formula & space group & case & method & result \\
\hline
orthorhombic As1 Cs5 Ge1 Sb2 & Pnma, #62 & - & hybrid DFT (HSE06) & V/N 45 Å³/atom \\
tetragonal Ga1 In1 Mg2 N4 Sr1 & P42/m, #84 & - & DFT (r2SCAN) & enthalpy of formation -0.7 eV atom⁻¹ \\
tetragonal Ca3 Cd1 O4 & I4/mmm, #139 & temperature: 300 & Boltzmann equation in r2SCAN & orientationally averaged κ_lat at 300 K from r2SCAN 12.7 W/(m K); worst-direction phonon thermal conductivity k_ph at 300 K (Boltzmann transport, r2SCAN) 12.48 W/(m K); r2SCAN Boltzmann-transport lattice thermal conductivity anisotropy (highest/lowest direction) at 300 K 1.03; r2SCAN Boltzmann-equation mean phonon linewidth relative to frequency at 300 K 2.30 %; r2SCAN BTE coherent share of κ_lat at 300 K 3.00 % \\
tetragonal As1 Mg1 N1 Th1 & P4/nmm, #129 & temperature: 300 & hybrid DFT (HSE06) & phonon thermal conductivity along c at 300 K from Boltzmann transport calculations with the HSE06 hybrid functional 2.62 W/(m K) \\
LiBiS2 & Pnma & - & hybrid DFT (HSE06) & birefringence Δn (λ = 248 nm, HSE06 bands) 0.651; HSE06 refractive index at 248 nm 2.81 \\
orthorhombic O6 Rb1 Sb1 W1 & Ima2, #46 & temperature: 300 & Boltzmann equation in PET-MAD, on a structure that the potential relaxed and DFT didn't & mean lattice thermal conductivity κ_L at 300 K (BTE, machine learning potential) 2.18 W/(m K); largest principal value of the lattice thermal conductivity tensor at 300 K (machine learning interatomic potential, phonon BTE) 2.57 W/(m K); smallest principal value of the MLIP-based BTE lattice thermal conductivity tensor at 300 K 1.93 W/(m K); κ_L anisotropy (max/min) at 300 K from the phonon BTE with an ML potential 1.33; average isotopically pure lattice thermal conductivity at 300 K (BTE, machine-learning potential) 2.19 W/(m K); MLIP-predicted mean relative line width of the phonon modes at 300 K from the Peierls-Boltzmann equation 2.40 % \\
trigonal O4 Sc5(01-12) surface & P-3m1, #164 & - & DFT (r2SCAN) & work function Φ 2.7 eV \\
HgAlSbTe & Pmn21 & - & HSE06 with spin-orbit coupling & single-axis share of the spin texture at the conduction band minimum in HSE06 100 %; HSE06 spin splitting at the conduction band minimum 0.000 meV; E_g (HSE06+SOC) 0.92 eV; single-axis spin fraction at the valence band edge in HSE06 100 %; spin splitting at the top of the valence band with the HSE06 hybrid functional 6 meV; linear spin-splitting coefficient at the valence band maximum (HSE06) 0.57 eV Å \\